With hybrid DFT (HSE06), we obtain for SnGeN2 (P63/mmc) (remark: without LO-TO splitting) an ω_max(Γ) of 784 1/cm.
Calculations on NiPd3Ag (C2/c) with hybrid DFT (HSE06) yield a computed band-gap energy of 0.00 eV.
Calculations on Bi2Mn2Sr (No. 139) (at 0.5 GPa) with MS-PBEl yield a computed direct gap E_g,dir of 0.604 eV.
With DFT (r2SCAN), we obtain for MoB3 (No. 12) a mass density of 6.260 g/cm^3, an average nearest-neighbour interatomic distance of 1.882 Å, an a of 7.904 Å, a lattice constant b of 3.013 Å, a c-axis lattice parameter of 6.036 Å and an angle between the a and c axes of the conventional cell of 108.6 °.
With DFT (PBEsol), we obtain for Ba2ZrTiO6 (Fm-3m) a heat of formation of -3.34 eV/atom.
With hybrid DFT (HSE06), we obtain for TlAgO2 (No. 12) (remark: doubtful) a computed band-gap energy of 0.35 eV.
Calculations on Pt3Mg2As (No. 166) with DFT (r2SCAN) yield an average volume per atom of 16.7 Å³ per atom.
With DFT (PBEsol), we obtain for IrSr2O3 (No. 71) (remark: without LO-TO splitting) an ω_max(Γ) of 812 1/cm.
Calculations on La2Al2Te (R-3m) with DFT (PBEsol) yield an incompressibility of 64 GPa.
With PET-OMat-S (machine-learned potential), we obtain for SnPb7S8 (No. 225) a heat of formation of -0.54 eV/atom.
With DFT (r2SCAN), we obtain for AlB4N5 (Imm2) (at 6 GPa) a lowest zone-center optical phonon frequency (negative if imaginary) of 306.8 1/cm, an average lattice thermal conductivity at 300 K of 214.5 W/(m K) and an average lattice thermal conductivity of the isotopically pure crystal at 300 K of 246.2 W/(m K).
Calculations on Bi2ScNaO6 (No. 146) with r2SCAN+D3(BJ)-ATM (remark: doubtful) yield a static ε_r of 21.5.
With PET-OMat-S (machine-learned potential), we obtain for Ni4CoMn (No. 25) (remark: without LO-TO splitting) an ω_max(Γ) of 270 1/cm.
With hybrid DFT (HSE06), we obtain for TaInO4 (No. 88) a computed direct gap E_g,dir of 4.379 eV.
Calculations on Ba4Po3Te (No. 221) with optPBE-vdW yield a directional harmonic mean hole mass ⟨1/m_h*⟩⁻¹ of 0.340 m₀, a G_Hill of 15.82 GPa, a Hill Young's modulus E_H of 39.81 GPa, a highest zone-center phonon frequency of the computed cell of 90.65 1/cm, an energy of mixing ΔE_mix (reference states: BaPo and BaTe, both in space group Fm-3m) of 2.597 meV atom⁻¹ and a Hill-averaged Poisson ratio of 0.258.
With HISS, we obtain for In4AlP3Sb2 (Imm2) a computed band-gap energy of 1.11 eV.
With DFT (PBEsol), we obtain for InB3P2Sb2 (No. 5) (remark: without LO-TO splitting) an ω_max(Γ) of 686 1/cm.
Calculations on Cu6AsN (No. 225) with AM05 yield a conduction-band effective mass of 0.27 m₀.
With SG4, we obtain for Rb3CuI2 (Immm) (+1.5% biaxial strain in the (001) plane, other dimensions held) a strain-induced change in total energy of 1.163 meV atom⁻¹ and a direction-averaged in-plane stress σ_ip (positive for tension) of 0.276 GPa.
With DD-r2SCANH, we obtain for ThLi2GeSe3S (No. 6) a computed band-gap energy of 2.01 eV.
With PET-OMAD-S (machine-learned potential), we obtain for Ba2SeH2 (I4/mmm) a heat of formation of -1.10 eV/atom.
With DFT (r2SCAN), we obtain for ordered Ga0.5Al0.5Sb (No. 160) (at 1 GPa) a volume change of -1.739 %.
With PET-OMat-S (machine-learned potential), we obtain for In5N3P2 (No. 166) an average volume per atom of 16.1 Å³ per atom.
With r2SCAN-L, we obtain for Ga2AgPd2 (No. 164) a density of states N(E) averaged over approximately E_F ± 0.2 eV of 0.358 states/eV per atom.